Formula; Space group; Case; Functional; Remark; Result; measured
Ba4Al; I4/m, #87; -; PBEsol; without LO-TO splitting; top optical phonon 175 cm⁻¹; -
SrAuSn2; Cmcm; -; r2SCAN; -; "lattice constant a 4.708 Å; lattice constant b 20.30 Å; lattice constant c 4.636 Å; density 7.827 g/cm³; mean distance to the nearest neighbour 2.930 Å"; -
Ba2CaNbS6; C2/m, #12; at 2 GPa; HSE06; -; density of states within about 0.2 eV of the Fermi level 0.315 states/eV per atom; -
Fr2NaLiS2; P-4m2, #115; -; HSE06; -; theoretical band gap 3.08 eV; -
TlI-type tin monosulfide; -; +3% biaxial strain in (001), no Poisson relaxation; HSE12s; -; theoretical smallest direct gap 1.298 eV; unstrained SnS (orthorhombic, Pnma): smallest direct gap = 1.3 eV (bulk)
CoNi2In; P4/mmm, #123; -; PET-OMat-S (machine-learned potential); -; energy of formation 0.08 eV per atom; -
BaNa2GeSSe3; Cmc21, #36; -; PET-OMAD-S (machine-learned potential); -; volume 25.8 Å³ per atom; -
RhCo6Pt; P-6m2; -; TPSS; doubtful: it includes the strain energy of another functional's geometry; energy of formation -0.03 eV per atom; -
CoAu2CuGe2; Immm, #71; -; PBEsol; -; density of states within about 0.4 eV of the Fermi level 0.617 states/eV per atom; -
barium carbide; C2/m, #12; -; DD-PBE0; -; theoretical smallest direct gap 4.424 eV; -
Cu2CdSiSe2Te2; Fmm2, #42; (100)-plane biaxial strain: -2.25%; HSE06; -; theoretical band gap 1.18 eV; -
Tl2PdO2; Immm; -; PBEsol+DMFT; -; "largest lasting moment of a d shell in the paramagnet 0.025 μB; largest instantaneous moment of a d shell 0.889 μB"; -
NbW2Pt2Al4; C222, #21; at 4 GPa; PET-OMAD-S (machine-learned potential); -; volume 15.0 Å³ per atom; -
Cu3Tl2SeS; R3m, #160; -; r2SCAN; -; bulk modulus 32 GPa; -
CdPb2SnS4; C2/m, #12; same cell size and shape as MgPb2SnS4; r2SCAN; -; bulk modulus 67 GPa; -
FePt6Zn; P4/mmm, #123; -; PBEsol; doubtful; "magnetocrystalline anisotropy (positive for an easy axis) 0.025 meV/atom; magnetocrystalline anisotropy per volume (positive for an easy axis) 0.280 MJ/m³"; -
Mo16AgAu; C2/m, #12; uniaxially strained by +0.8% along [100]; r2SCAN; -; "density of states within about 0.4 eV of the Fermi level 0.817 states/eV per atom; energy relative to the unstrained cell 0.412 meV/atom; uniaxial stress, positive in tension 1.094 GPa"; -
Cu2CoS3; Pmmn, #59; uniaxially strained by +0.5% along [001]; PBEsol+DMFT; -; "largest lasting moment of a d shell in the paramagnet 0.268 μB; largest instantaneous moment of a d shell 1.529 μB; mass enhancement of the quasiparticles 1.261"; -
Cu7PtAu; Imm2, #44; (100)-plane biaxial strain: +0.8%; r2SCAN; -; "lattice constant a 2.700 Å; lattice constant b 7.965 Å; lattice constant c 10.72 Å; density 12.05 g/cm³; mean distance to the nearest neighbour 2.544 Å; shortest distance from Au to its first shell of neighbours 2.652 Å"; -
ScGa2N3; Amm2; -; MACE-MPA-0 (machine-learned potential); -; energy of formation -0.76 eV per atom; -
SrSbAsO6; P-31c, #163; -; r2SCAN; doubtful; hole mass (harmonic mean over directions) 4.609 m_e; -
W4Cr9; R-3m, #166; (0001)-plane biaxial strain: -1.6%; HSE06; -; volume 12.4 Å³ per atom; -
RbBe4As3; P4/mmm; on the lattice of CsBe4As3; LMBJ; -; theoretical smallest direct gap 1.371 eV; -
Cr4GeC2As; P-6m2, #187; -; r2SCAN; -; volume 11.9 Å³ per atom; -
NaCrHfTe4; Cm; spins alternating (001) planes; HISS; -; net moment 0.00 μB per atom; -
TaSiAs; P3112; -; r2SCAN; -; energy of formation -0.20 eV per atom; -
BaSrScRuO6; F-43m, #216; -; BLYP; not the ground state; "density of states within about 0.2 eV of the Fermi level 0.204 states/eV per atom; spin polarisation near the Fermi level 49.72 %; largest spin moment on one atom 1.414 μB"; -
ZnInAsS; R3m, #160; same cell size and shape as CdInAsS; PBEsol; -; "elastic constant C44 22.10 GPa; Poisson's ratio (Hill average) 0.236; longitudinal speed of sound in a polycrystal 3.904 km/s; transverse speed of sound in a polycrystal 2.296 km/s; elastic Debye temperature 253.8 K"; -
HfNi6Ge6; P6/mmm, #191; (0001)-plane biaxial strain: -1.5%; PBEsol; -; volume 12.8 Å³ per atom; -
Ca3NbFe2S9; P-3m1, #164; same cell size and shape as Sr3NbFe2S9; HSE06; -; "density of states within about 0.4 eV of the Fermi level 0.237 states/eV per atom; spin polarisation near the Fermi level -11.30 %; largest spin moment on one atom 3.878 μB"; -
Cs2Cu2HfSe4; P1; -; SCAN+rVV10; doubtful: it includes the strain energy of another functional's geometry; energy of formation -1.01 eV per atom; -
In2Ti2O7; C2/m, #12; -; HSE06; -; volume 13.7 Å³ per atom; -